Relaxed structures from a DFT study of these cases:
- an O vacancy with added H near the interface of SiO2 on the polar faces of Al0.25Ga0.75N
- an O vacancy near the interface of SiO2 on the polar faces of Al0.25Ga0.75N

They can include metastable forms and reference structures, such as a clean host or a free molecule. Learned potentials proposed many of the starting structures, and made any amorphous part.

A periodic cell (Al20Ga59H7N75O72Si33, net moment 1 μB), relaxed in r2SCAN:
266
Lattice="11.4786 0 0 -0.4415 11.4701 0 0.8757 -0.6175 24.9292" pbc="T T T"
N 2.29 8.842 0.449
N 8.488 7.178 0.5
N 4.618 11.064 0.586
N 9.396 4.158 0.687
N 6.234 4.896 0.749
N 3.287 5.72 0.725
N 0.152 6.449 0.709
N 5.416 7.936 0.69
N 1.026 3.397 0.85
N 10.748 9.569 0.846
N 7.781 10.328 0.841
N 1.872 0.417 0.864
N 10.368 1.134 0.929
N 7.218 1.906 0.867
N 4.125 2.7 0.953
Ga 10.286 7.718 1.239
Ga 4.087 9.303 1.219
Ga 3.737 0.851 1.309
Ga 11.146 4.703 1.343
Ga 8.024 5.408 1.26
Ga 1.912 7.036 1.272
Ga 7.214 8.52 1.312
Al 1.045 10.07 1.288
Ga 6.787 0.087 1.351
Ga 9.007 2.394 1.408
Ga 2.778 3.978 1.431
Al 5.013 6.178 1.38
Al 9.479 10.859 1.441
Al 0.587 1.659 1.459
Ga 5.903 3.172 1.501
N 8.03 5.459 3.246
N 10.269 7.734 3.217
N 4.1 9.236 3.222
N 1.095 9.995 3.204
N 6.77 0.098 3.302
N 3.719 0.864 3.284
N 0.621 1.655 3.322
N 11.164 4.701 3.289
N 5 6.23 3.28
N 1.966 7.025 3.258
N 7.154 8.496 3.26
N 9.439 10.806 3.313
N 8.97 2.415 3.351
N 5.904 3.216 3.413
N 2.801 4.008 3.363
Ga 1.943 0.34 3.883
Ga 10.32 1.134 3.934
Ga 4.115 2.664 3.945
Ga 9.386 4.22 3.929
Al 6.313 4.987 3.921
Al 3.256 5.761 3.91
Ga 0.158 6.494 3.878
Ga 8.509 7.234 3.896
Al 5.418 8 3.868
Al 2.376 8.773 3.885
Ga 10.776 9.514 3.871
Ga 7.657 10.285 3.921
Ga 4.567 11.032 3.917
Ga 7.205 1.884 3.97
Ga 1.024 3.445 3.951
N 1.931 0.357 5.83
N 6.319 4.991 5.815
N 3.226 5.774 5.812
N 8.518 7.264 5.849
N 5.409 8.044 5.781
N 2.398 8.756 5.813
N 10.768 9.533 5.819
N 10.314 1.128 5.868
N 7.187 1.854 5.905
N 4.107 2.664 5.884
N 0.988 3.459 5.883
N 9.437 4.23 5.876
N 0.18 6.469 5.852
N 7.621 10.326 5.878
N 4.593 11.023 5.883
Al 1.921 7.001 6.425
Al 6.759 0.102 6.483
Ga 3.695 0.856 6.48
Ga 0.607 1.638 6.483
Ga 8.978 2.412 6.463
Ga 5.891 3.204 6.484
Ga 2.775 3.976 6.456
Al 11.178 4.715 6.456
Ga 8.074 5.481 6.515
Ga 5.005 6.264 6.503
Ga 10.298 7.762 6.463
Ga 7.171 8.524 6.5
Al 4.135 9.272 6.454
Ga 1.05 10.048 6.463
Ga 9.427 10.803 6.464
N 11.182 4.692 8.34
N 1.924 6.982 8.327
N 6.754 0.121 8.376
N 3.669 0.905 8.435
N 0.639 1.596 8.43
N 8.975 2.403 8.382
N 5.857 3.249 8.435
N 2.806 3.939 8.391
N 10.272 7.796 8.411
N 4.172 9.251 8.37
N 1.059 10.114 8.43
N 9.436 10.801 8.405
N 8.029 5.467 8.465
N 5.055 6.267 8.499
N 7.129 8.504 8.466
Al 4.112 2.696 8.941
Ga 0.112 6.489 8.947
Ga 2.375 8.78 8.923
Ga 10.301 1.133 9.019
Ga 7.197 1.926 9.011
Ga 1.03 3.412 9.037
Ga 9.411 4.189 9.013
Ga 3.268 5.705 9.034
Ga 7.654 10.305 9.011
Ga 4.558 11.061 9.034
Al 1.954 0.391 9.051
Al 6.316 4.97 9.129
Ga 8.51 7.263 9.105
Ga 10.767 9.562 9.09
Al 5.417 8.028 9.152
N 4.078 2.749 10.778
N 10.291 1.166 10.944
N 7.229 1.93 10.945
N 9.43 4.138 10.917
N 0.147 6.52 10.873
N 2.354 8.711 10.862
N 7.69 10.317 10.927
N 1.989 0.413 10.995
N 0.995 3.332 10.982
N 3.198 5.745 11.022
N 8.529 7.27 11.046
N 4.531 11.039 11.027
N 6.314 4.949 11.09
N 5.338 8.097 11.145
N 10.81 9.61 11.093
Al 1.87 6.976 11.196
Ga 6.79 0.139 11.526
Ga 3.803 1.022 11.515
Ga 11.196 4.696 11.502
Al 0.553 1.574 11.579
Al 8.978 2.416 11.589
Ga 5.815 3.097 11.566
Ga 1.167 10.076 11.561
Ga 9.416 10.878 11.58
Ga 2.747 3.914 11.656
Ga 8.16 5.432 11.655
Ga 7.212 8.564 11.682
Al 3.94 9.353 11.668
Ga 4.977 6.23 11.794
Ga 10.318 7.764 11.757
O 5.056 1.956 13.021
O 2.712 9.75 13.126
O 11.84 0.982 13.209
H 8.993 2.358 13.163
H 2.805 3.798 13.174
O 11.411 5.127 13.247
O 7.024 0.007 13.298
H 10.513 7.857 13.277
O 8.707 5.323 13.37
O 7.504 8.939 13.455
O 5.01 6.024 13.619
O 9.148 11.018 13.706
Si 7.531 10.432 14.041
Si 10.096 5.16 14.163
Si 11.023 0.252 14.384
Si 5.197 2.245 14.632
O 3.292 7.677 14.617
Si 3.041 9.261 14.687
O 6.376 3.385 14.753
O 4.445 10.004 14.925
O 10.105 3.785 15.026
Si 4.166 6.342 14.954
O 3.726 2.691 15.143
O 3.024 5.216 15.241
O 10.181 6.387 15.249
O 5.601 0.994 15.561
O 10.75 1.305 15.581
O 1.145 3.239 15.608
O 6.961 10.494 15.566
Si 2.681 3.735 15.798
O 1.926 9.525 15.835
Si 11.072 2.878 15.926
O 7.788 5.521 15.905
Si 5.405 10.902 15.865
Si 7.118 4.021 16.057
O 5.081 6.568 16.318
Si 8.993 6.582 16.308
O 8.694 8.19 16.497
O 8.113 2.938 16.728
O 10.949 9.61 16.674
O 5.916 4.236 17.129
Si 1.007 9.359 17.178
O 2.918 3.76 17.377
Si 9.495 9.317 17.362
O 4.927 10.545 17.359
O 10.612 3.093 17.481
Si 5.596 5.736 17.65
O 8.625 10.665 17.625
O 9.482 6.132 17.783
O 1.101 7.904 17.928
Si 9.083 2.928 18.038
O 1.471 10.511 18.24
O 6.923 6.229 18.497
Si 3.122 4.584 18.73
O 4.373 5.619 18.689
O 8.965 1.535 18.827
Si 8.505 0 18.944
Si 8.43 5.722 18.944
O 9.887 8.844 18.863
Si 4.961 10.994 18.913
O 1.827 5.513 19.001
O 4.5 0.861 19.117
O 8.576 4.105 19.052
O 6.929 -0.062 19.165
Si 1.395 7.04 19.3
Si 1.708 -0.396 19.763
O 3.417 3.408 19.785
O 4.484 9.704 19.797
O 2.106 1.16 19.957
O 2.62 7.796 20.036
Si 3.595 1.832 20.07
Si 9.97 9.796 20.189
O 11.214 10.816 20.173
O 8.909 6.432 20.311
O 11.584 6.866 20.288
O 8.679 10.748 20.259
Si 3.296 9.093 20.728
O 2.181 10.262 20.816
Si 10.189 7.088 21.07
O 10.041 8.681 21.334
O 4.342 1.883 21.497
O 5.788 -0.264 22.082
O 3.657 8.656 22.256
Si 5.251 1.153 22.592
O 10.11 6.441 22.585
O 5.342 4.171 23.243
O 1.553 7.316 23.241
O 6.16 8.634 23.156
O 11.485 4.268 23.288
O 2.751 4.707 23.345
O 6.452 1.93 23.365
O 10.197 1.913 23.383
O 8.778 4.098 23.381
O 7.402 6.251 23.404
O 1.549 0.882 23.491
O 4.687 6.603 23.541
Ga 6.02 10.371 23.526
O 8.206 -0.564 23.562
O 8.742 8.327 23.574
Si 2.697 8.383 23.555
O 10.34 10.349 23.608
O 4.132 0.653 23.735
Ga 7.017 3.713 23.73
Ga 1.185 5.575 23.683
Si 8.958 6.741 23.69
O 2.003 9.867 23.665
Si 10.207 3.458 23.798
Si 6.153 7.236 23.842
Ga 11.283 0.592 23.878
Si 4.202 5.074 23.853
Si 2.717 -0.053 24.032
Si 8.868 9.857 23.997
H 8.057 1.261 24.77
H 1.93 2.771 24.753
H 11.57 9.043 24.754
H 5.09 2.128 24.868

A periodic cell (Al20Ga59H7N75O72Si33, charge -1), relaxed in r2SCAN:
266
Lattice="11.4786 0 0 -0.4415 11.4701 0 0.8757 -0.6175 24.9292" pbc="T T T"
N 2.255 8.861 0.442
N 8.456 7.2 0.501
N 4.582 11.074 0.577
N 9.356 4.176 0.675
N 6.198 4.916 0.739
N 3.251 5.739 0.716
N 0.113 6.468 0.693
N 5.386 7.949 0.681
N 0.987 3.417 0.838
N 10.712 9.587 0.832
N 7.745 10.338 0.818
N 1.828 0.43 0.856
N 10.329 1.151 0.913
N 7.177 1.922 0.855
N 4.083 2.723 0.95
Ga 10.251 7.738 1.235
Ga 4.051 9.315 1.217
Ga 6.751 0.101 1.341
Ga 3.697 0.869 1.297
Ga 11.107 4.723 1.334
Ga 7.986 5.428 1.254
Ga 1.873 7.054 1.263
Ga 7.176 8.537 1.311
Al 1.005 10.087 1.287
Al 0.547 1.679 1.449
Ga 8.966 2.41 1.393
Ga 2.736 4.001 1.43
Al 4.974 6.196 1.377
Al 9.44 10.875 1.427
Ga 5.862 3.191 1.494
N 7.978 5.486 3.232
N 1.919 7.053 3.243
N 10.222 7.759 3.205
N 4.051 9.259 3.211
N 1.047 10.019 3.195
N 6.718 0.121 3.287
N 3.672 0.888 3.268
N 0.575 1.682 3.308
N 8.92 2.44 3.33
N 11.117 4.73 3.274
N 4.951 6.257 3.272
N 7.101 8.521 3.252
N 9.389 10.83 3.294
N 5.854 3.244 3.401
N 2.753 4.039 3.357
Ga 1.896 0.365 3.877
Ga 10.271 1.161 3.918
Ga 4.065 2.687 3.939
Ga 0.975 3.474 3.944
Ga 9.336 4.247 3.913
Al 6.261 5.015 3.917
Al 3.205 5.794 3.911
Ga 0.113 6.524 3.875
Ga 8.46 7.26 3.888
Al 5.365 8.028 3.874
Al 2.326 8.799 3.885
Ga 10.727 9.541 3.865
Ga 7.606 10.311 3.912
Ga 4.514 11.055 3.917
Ga 7.154 1.909 3.955
N 1.874 0.387 5.814
N 10.256 1.163 5.841
N 9.379 4.268 5.85
N 6.257 5.026 5.805
N 3.166 5.821 5.809
N 0.132 6.511 5.839
N 8.457 7.296 5.831
N 5.341 8.081 5.783
N 2.339 8.792 5.802
N 10.711 9.564 5.803
N 7.125 1.886 5.883
N 4.048 2.694 5.871
N 0.933 3.497 5.869
N 7.556 10.356 5.857
N 4.525 11.051 5.877
Ga 8.918 2.448 6.437
Ga 2.726 4.02 6.444
Al 11.119 4.76 6.436
Al 1.866 7.053 6.447
Ga 9.365 10.835 6.441
Al 6.692 0.133 6.467
Ga 3.629 0.889 6.489
Ga 0.551 1.669 6.467
Ga 5.83 3.238 6.478
Ga 8.013 5.515 6.507
Ga 4.945 6.299 6.516
Ga 10.236 7.794 6.456
Ga 7.109 8.554 6.495
Al 4.06 9.304 6.48
Ga 0.993 10.078 6.469
N 6.675 0.158 8.346
N 8.904 2.449 8.345
N 11.113 4.752 8.307
N 3.591 0.946 8.439
N 0.575 1.643 8.401
N 5.79 3.288 8.42
N 2.763 4.003 8.369
N 7.962 5.501 8.447
N 1.863 7.061 8.351
N 10.196 7.825 8.388
N 7.059 8.534 8.45
N 4.076 9.289 8.399
N 0.98 10.157 8.416
N 9.357 10.84 8.363
N 4.991 6.305 8.505
Al 4.045 2.742 8.94
Ga 10.227 1.172 8.969
Ga 7.13 1.958 8.986
Ga 0.977 3.479 8.967
Ga 9.349 4.229 8.994
Ga 11.531 6.543 8.95
Ga 7.575 10.344 8.979
Ga 4.489 11.101 9.045
Al 1.866 0.417 9.069
Al 6.257 5.005 9.133
Ga 3.195 5.772 9.058
Ga 8.442 7.29 9.107
Ga 2.271 8.865 9.056
Ga 10.69 9.596 9.074
Al 5.346 8.072 9.163
N 4.018 2.795 10.778
N 10.221 1.213 10.877
N 7.167 1.964 10.901
N 0.96 3.452 10.875
N 9.377 4.172 10.891
N 11.557 6.581 10.867
N 7.581 10.363 10.881
N 1.87 0.487 10.989
N 3.127 5.831 11.047
N 8.449 7.279 11.049
N 2.197 8.849 11.019
N 10.652 9.627 11.005
N 4.458 11.091 11.026
N 6.267 4.977 11.09
N 5.28 8.14 11.134
Al 1.785 7.079 11.262
Al 0.486 1.734 11.447
Ga 6.71 0.19 11.529
Ga 3.687 1.05 11.458
Ga 11.144 4.756 11.451
Ga 9.32 10.914 11.486
Al 8.912 2.444 11.557
Ga 5.763 3.123 11.556
Ga 2.681 3.977 11.643
Ga 8.121 5.444 11.693
Ga 10.233 7.827 11.736
Ga 7.153 8.611 11.664
Al 3.874 9.399 11.724
Ga 4.934 6.28 11.786
Ga 0.834 10.261 11.93
O 5.105 1.973 13.001
O 11.708 1.588 13.134
H 8.83 2.38 13.12
H 2.747 3.799 13.156
O 11.443 5.055 13.207
O 7.114 0.053 13.276
H 10.462 7.858 13.257
O 3.134 9.656 13.324
O 8.748 5.227 13.39
O 7.598 9.004 13.404
O 5.08 6.079 13.608
O 9.282 11.064 13.567
Si 11.304 0.272 13.968
Si 7.677 10.502 13.98
Si 10.153 4.985 14.152
Si 5.283 2.144 14.617
O 6.453 3.286 14.812
O 10.215 3.55 14.94
O 3.339 7.543 14.899
Si 3.289 9.145 14.854
Si 4.297 6.247 15.006
O 3.818 2.539 15.177
O 3.207 5.066 15.231
O 10.29 6.185 15.27
O 4.741 9.7 15.255
O 5.66 0.846 15.486
O 11.117 0.989 15.453
O 7.212 10.564 15.539
O 1.27 3.142 15.568
Si 11.23 2.616 15.786
Si 2.795 3.615 15.796
O 2.075 9.526 15.892
Si 5.646 10.834 15.938
O 7.938 5.343 15.994
Si 7.235 3.854 16.117
O 5.29 6.387 16.328
Si 9.136 6.44 16.342
O 8.831 8.053 16.522
O 8.222 2.732 16.736
O 11.027 9.567 16.677
O 6.069 4.064 17.233
Si 1.097 9.345 17.18
O 10.754 2.807 17.351
O 3.007 3.685 17.383
Si 9.588 9.217 17.387
O 5.294 10.634 17.49
Si 5.764 5.589 17.686
O 8.625 10.491 17.732
O 9.66 6.04 17.82
Si 9.26 2.739 17.994
O 1.184 7.899 17.965
O 1.535 10.509 18.242
O 7.092 6.065 18.549
Si 3.226 4.546 18.709
O 4.508 5.543 18.693
O 9.157 1.388 18.859
O 10.036 8.757 18.884
Si 5.568 -0.456 19.04
O 8.81 3.952 19.002
O 1.954 5.508 18.959
Si 8.613 5.568 18.957
Si 8.61 -0.109 19.053
O 4.6 0.843 19.191
Si 1.503 7.015 19.311
O 7.06 -0.025 19.44
Si 1.786 -0.408 19.759
O 3.482 3.395 19.798
O 4.596 9.683 19.837
O 2.162 1.153 19.941
Si 3.646 1.823 20.087
O 2.719 7.783 20.056
Si 10.107 9.698 20.216
O 11.311 10.763 20.206
O 9.07 6.274 20.34
O 11.723 6.764 20.336
O 8.8 10.615 20.346
Si 3.381 9.091 20.745
O 2.283 10.272 20.806
Si 10.316 6.987 21.1
O 10.196 8.581 21.355
O 4.331 1.901 21.542
O 5.75 -0.263 22.103
O 3.677 8.669 22.295
Si 5.235 1.157 22.624
O 10.159 6.41 22.645
O 6.177 8.635 23.144
O 5.312 4.164 23.246
O 1.539 7.327 23.227
O 11.486 4.237 23.288
O 2.727 4.731 23.33
O 6.44 1.931 23.388
O 10.157 1.917 23.375
O 8.753 4.098 23.361
O 7.405 6.264 23.399
O 8.177 -0.555 23.546
O 1.523 0.899 23.477
O 4.688 6.601 23.525
O 8.759 8.339 23.529
Ga 5.994 10.364 23.533
Si 2.67 8.402 23.556
O 1.968 9.883 23.643
O 10.314 10.367 23.585
Ga 6.994 3.723 23.73
Ga 1.153 5.586 23.672
Si 8.961 6.757 23.689
O 4.106 0.661 23.757
Si 10.18 3.462 23.789
Si 4.178 5.084 23.845
Si 6.147 7.239 23.834
Ga 11.256 0.606 23.864
Si 2.682 -0.04 24.027
Si 8.844 9.868 23.973
H 1.892 2.795 24.742
H 11.536 9.06 24.74
H 8.009 1.278 24.759
H 5.042 2.161 24.866

A periodic cell (Al20Ga59H7N75O72Si33, charge +1), relaxed in r2SCAN:
266
Lattice="11.4786 0 0 -0.4415 11.4701 0 0.8757 -0.6175 24.9292" pbc="T T T"
N 2.29 8.831 0.449
N 8.485 7.168 0.493
N 4.614 11.053 0.586
N 9.394 4.148 0.688
N 3.285 5.709 0.725
N 0.152 6.439 0.706
N 5.412 7.924 0.688
N 6.231 4.886 0.75
N 10.745 9.557 0.846
N 7.775 10.315 0.843
N 1.87 0.407 0.868
N 10.365 1.125 0.934
N 7.215 1.896 0.871
N 1.026 3.387 0.852
N 4.124 2.689 0.956
Ga 10.283 7.705 1.227
Ga 4.085 9.292 1.215
Ga 6.782 0.076 1.345
Ga 3.736 0.841 1.304
Ga 11.145 4.692 1.335
Ga 8.021 5.398 1.252
Ga 1.912 7.026 1.265
Ga 7.209 8.507 1.303
Al 1.043 10.059 1.278
Ga 9.003 2.384 1.404
Ga 2.778 3.968 1.428
Al 5.01 6.166 1.377
Al 9.475 10.847 1.436
Al 0.585 1.649 1.457
Ga 5.9 3.162 1.501
N 8.024 5.445 3.245
N 10.266 7.717 3.211
N 4.097 9.225 3.226
N 1.094 9.98 3.2
N 6.762 0.085 3.302
N 3.718 0.852 3.286
N 0.619 1.641 3.325
N 11.162 4.687 3.286
N 4.998 6.215 3.282
N 1.966 7.012 3.259
N 7.149 8.479 3.257
N 9.434 10.789 3.314
N 8.964 2.401 3.353
N 5.899 3.202 3.417
N 2.802 3.994 3.366
Ga 1.943 0.323 3.87
Ga 10.316 1.121 3.922
Ga 4.114 2.648 3.947
Ga 1.025 3.435 3.939
Ga 9.383 4.208 3.915
Al 6.309 4.972 3.92
Al 3.254 5.747 3.906
Ga 0.158 6.481 3.864
Ga 8.506 7.219 3.883
Al 5.413 7.985 3.862
Al 2.374 8.76 3.881
Ga 10.778 9.496 3.852
Ga 7.645 10.269 3.905
Ga 4.562 11.019 3.918
Ga 7.198 1.868 3.962
N 1.931 0.338 5.823
N 6.314 4.968 5.824
N 3.225 5.758 5.815
N 0.181 6.454 5.846
N 8.514 7.245 5.843
N 5.402 8.025 5.781
N 2.394 8.744 5.819
N 10.774 9.507 5.807
N 10.31 1.109 5.868
N 7.18 1.837 5.905
N 4.107 2.644 5.899
N 0.991 3.447 5.877
N 9.434 4.216 5.869
N 7.601 10.306 5.87
N 4.584 11.013 5.898
Ga 0.617 1.625 6.447
Ga 8.967 2.401 6.434
Al 11.177 4.703 6.433
Al 1.921 6.986 6.417
Ga 10.295 7.739 6.443
Ga 9.415 10.762 6.409
Al 6.75 0.09 6.483
Ga 3.682 0.84 6.491
Ga 5.891 3.181 6.494
Ga 2.779 3.962 6.45
Ga 8.07 5.463 6.505
Ga 5.002 6.246 6.5
Ga 7.164 8.499 6.484
Al 4.132 9.257 6.451
Ga 1.048 10.037 6.457
N 11.181 4.683 8.321
N 1.928 6.97 8.328
N 9.416 10.731 8.346
N 6.743 0.116 8.395
N 0.644 1.59 8.402
N 8.971 2.386 8.366
N 2.813 3.923 8.395
N 10.267 7.765 8.399
N 4.171 9.237 8.373
N 1.054 10.113 8.45
N 3.637 0.888 8.47
N 5.866 3.214 8.466
N 8.029 5.439 8.466
N 5.055 6.243 8.506
N 7.122 8.468 8.459
Ga 10.302 1.067 8.853
Ga 0.117 6.475 8.927
Ga 2.375 8.77 8.915
Ga 7.217 1.908 9.037
Al 4.11 2.676 8.958
Ga 1.027 3.412 8.998
Ga 9.421 4.174 8.983
Ga 3.271 5.689 9.033
Ga 7.635 10.268 8.972
Ga 4.536 11.049 9.033
Al 1.917 0.392 9.08
Al 6.316 4.948 9.133
Ga 8.508 7.232 9.096
Al 5.411 8.007 9.149
Ga 10.764 9.524 9.052
N 10.291 1.028 10.742
N 4.092 2.729 10.8
N 0.98 3.356 10.946
N 9.464 4.105 10.906
N 0.155 6.52 10.855
N 2.354 8.71 10.859
N 7.655 10.269 10.898
N 7.328 1.913 11.044
N 3.2 5.728 11.035
N 8.533 7.221 11.049
N 4.491 11.045 11.026
N 6.322 4.924 11.099
N 10.808 9.563 11.074
N 1.874 0.459 11.165
Al 1.877 6.97 11.188
N 5.333 8.082 11.154
Al 9.154 2.355 11.44
Ga 6.769 0.1 11.51
Al 0.384 1.684 11.519
Ga 11.212 4.726 11.499
Ga 9.393 10.79 11.453
Ga 3.773 1.024 11.565
Ga 5.839 3.08 11.595
Ga 1.156 10.045 11.568
Ga 2.746 3.899 11.654
Ga 8.162 5.387 11.659
Ga 10.321 7.734 11.749
Ga 7.209 8.516 11.677
Al 3.936 9.347 11.679
Ga 4.98 6.214 11.806
O 10.479 2.042 12.9
O 5.094 1.969 13.046
O 2.688 9.744 13.126
H 2.74 3.725 13.171
O 11.418 5.16 13.244
O 6.875 -0.151 13.276
H 10.52 7.841 13.264
O 8.719 5.116 13.364
O 7.606 8.893 13.436
O 5.047 6.037 13.631
O 9.466 -0.322 13.706
Si 7.478 10.373 14.027
Si 9.8 1.269 14.195
Si 10.113 5.179 14.173
H 8.473 1.848 14.396
O 3.326 7.696 14.614
Si 5.244 2.261 14.658
Si 3.026 9.271 14.696
O 6.424 3.402 14.771
O 4.402 10.057 14.934
Si 4.199 6.365 14.966
O 10.188 3.87 15.131
O 3.775 2.704 15.162
O 3.061 5.23 15.234
O 10.125 6.469 15.176
O 10.816 1.397 15.442
O 5.673 1.014 15.576
O 6.938 10.449 15.557
O 1.223 3.254 15.662
Si 2.757 3.762 15.834
O 1.9 9.526 15.823
O 7.783 5.572 15.884
Si 5.396 10.909 15.88
Si 11.161 2.927 15.996
Si 7.145 4.067 16.078
O 5.095 6.59 16.337
Si 8.981 6.64 16.291
O 8.682 8.24 16.5
O 8.174 3.006 16.741
O 10.942 9.651 16.653
O 5.942 4.264 17.145
Si 0.988 9.385 17.178
O 3.015 3.796 17.401
Si 9.495 9.372 17.354
O 4.92 10.565 17.371
O 10.672 3.049 17.54
O 8.623 10.72 17.62
Si 5.62 5.766 17.674
O 9.505 6.155 17.743
O 1.086 7.928 17.923
Si 9.119 2.955 18.073
O 1.467 10.534 18.235
O 6.962 6.261 18.488
O 4.418 5.648 18.734
Si 3.161 4.62 18.766
Si 5.4 -0.448 18.927
O 8.953 1.567 18.853
Si 8.471 5.764 18.933
O 9.889 8.888 18.852
Si 8.502 0.027 18.959
O 1.853 5.545 18.979
O 4.504 0.896 19.12
O 8.634 4.149 19.067
O 6.927 -0.035 19.169
Si 1.405 7.067 19.292
Si 1.708 -0.37 19.761
O 3.418 3.439 19.821
O 4.485 9.733 19.807
O 2.109 1.186 19.952
O 2.63 7.825 20.019
Si 3.595 1.856 20.084
Si 9.977 9.823 20.188
O 11.211 10.855 20.167
O 8.937 6.483 20.293
O 11.603 6.879 20.287
O 8.678 10.764 20.265
Si 3.295 9.117 20.73
O 2.176 10.283 20.815
Si 10.213 7.114 21.074
O 10.072 8.708 21.332
O 4.338 1.887 21.512
O 5.79 -0.262 22.08
O 3.653 8.666 22.254
Si 5.25 1.15 22.6
O 10.115 6.448 22.578
O 5.345 4.17 23.238
O 1.557 7.304 23.236
O 6.155 8.627 23.156
O 11.482 4.261 23.288
O 2.75 4.692 23.344
O 6.449 1.924 23.378
O 10.19 1.904 23.386
O 8.778 4.099 23.384
O 7.398 6.245 23.398
O 1.547 0.875 23.498
O 4.678 6.597 23.538
Ga 6.017 10.364 23.52
O 8.202 -0.57 23.568
O 8.739 8.32 23.566
Si 2.696 8.375 23.552
O 10.338 10.342 23.619
O 4.132 0.639 23.74
Ga 7.017 3.708 23.728
Ga 1.187 5.565 23.677
Si 8.956 6.733 23.68
O 1.994 9.855 23.675
Si 10.206 3.451 23.797
Si 4.2 5.065 23.848
Si 6.148 7.226 23.837
Ga 11.28 0.585 23.879
Si 2.713 -0.063 24.035
Si 8.864 9.849 23.998
H 8.052 1.253 24.774
H 1.932 2.758 24.755
H 11.565 9.036 24.754
H 5.092 2.118 24.871
